[GGA-PBEsol] B19 IrMo, uniaxial [001] strain of -3%, laterally clamped: minimum optical phonon frequency ω_min at the Γ point (imaginary modes negative) = 108.8 1/cm
[r²SCAN] Sc₂O₂S (space group P3̄m1), [0001] axis strained uniaxially by -3%: minimum optical phonon frequency ω_min at the Γ point (imaginary modes negative) = 204.4 1/cm, lattice thermal conductivity (κxx + κyy + κzz)/3 at 300 K = 17.03 W/m-K, in-plane (⊥ c) lattice thermal conductivity at 300 K = 18.34 W/m-K, κL,c(300 K) = 14.42 W/m-K, lattice thermal conductivity (κxx + κyy + κzz)/3 at 300 K with one isotope per element = 17.17 W/m-K
[PET-OMat-S (machine-learned potential)] Au₅Si (space group P6̄2m): minimum optical phonon frequency ω_min at the Γ point (imaginary modes negative) = -70.99 1/cm
[PET-OMat-S+D3(BJ) (machine-learned potential)] Hg₇S₂Se₂Te₃ (space group R3m): minimum optical phonon frequency ω_min at the Γ point (imaginary modes negative) = 11.49 1/cm
[GGA-PBEsol] Ga4NAs3 (space group Pmm2): minimum optical phonon frequency ω_min at the Γ point (imaginary modes negative) = 65.73 1/cm
[GGA-PBEsol] Al₅Rh₄Co (space group P4/m): minimum optical phonon frequency ω_min at the Γ point (imaginary modes negative) = 139.2 1/cm, basal-plane ρe-ph at 300 K = 5.935 μΩ-cm, c-axis electron-phonon resistivity at 300 K = 5.638 μΩ-cm, electron-phonon coupling parameter = 0.100, electron MFP at 300 K = 47.31 nm
[HSE] Cd₂Pb₄S₃Se₃ (space group C2/m), [010] axis strained uniaxially by +0.75%: minimum optical phonon frequency ω_min at the Γ point (imaginary modes negative) = -49.39 1/cm
[r²SCAN] Bi₇AlGa₆ (space group R3m) (remark: metallic, and in good metals electrons carry most of the heat; the lattice part leaves out scattering by electrons, so may be too high): minimum optical phonon frequency ω_min at the Γ point (imaginary modes negative) = 19.40 1/cm, κL,c(300 K) = 13.58 W/m-K